Crystal	Space group	Method	Remark	Enthalpy of mixing ΔH_mix from the R3 end members PbCd5S6 and PbCd5Te6 [meV/atom]
PbCd5Te2S4	P1	PBE0	doubtful: it includes the strain energy of another functional's geometry	9.165